DFT results

1. Zr₆FeCo₅ [Cmmm], (010)-oriented surface, 20.0 Å thin film: DFT (PBEsol) surface energy 1.7 J/m²